DFT results

With DFT (PBEsol), we obtain for A15 V$_{3}$Ni an enthalpy of formation of -0.17 eV per atom.
With r²SCAN+D3(BJ), we obtain for Ga2TeS (P63mc) a unit cell dimension a of 3.839 Å, a cell length c of 16.20 Å, a crystal density of 4.806 g/cm³, an average nearest-neighbour interatomic distance of 2.463 Å and a mean Te–neighbor distance (3 nearest neighbors) of 2.597 Å.
Measurements on GdAl2 (Fd-3m) find a saturation moment per atom of 2.33 μB (C15). Calculations on GdAl2 (Fd-3m) with PBEsol+SOC yield a net spin moment of 2.45 μ_B/atom.
Calculations on Cs4Cd4P2BiSb (P4mm) (1 + 1 superlattice) with PET-OMat-S (machine-learned potential) yield a C$_{44}$ of 8.51 GPa, a polycrystalline Poisson's ratio ν (Hill average) of 0.216, a polycrystalline longitudinal sound velocity of 2.259 km/s, an isotropic aggregate V$_{S}$ of 1.359 km/s and a Debye temperature Θ$_{D}$ from the average sound velocity of 136.4 K.
Calculations on Y6Ga2CN (P4/mmm) (2 + 2 superlattice) with DFT (PBEsol) yield an atomic volume of 21.4 Å3/atom.
With HSE06 hybrid DFT, we obtain for a sheet of Ge2SeTe (remark: doubtful) an EA of 3.17 eV.
Calculations on Au1 Pd1 Pt1 Zn1 (#123) (SL with (m, n) = (2, 2)) with r2SCAN meta-GGA yield an atomic volume of 15.3 Å3/atom.
Calculations on CoCuAuNi2 (P4mm) (1 + 1 superlattice) with r2SCAN meta-GGA yield an enthalpy of formation of 0.13 eV per atom.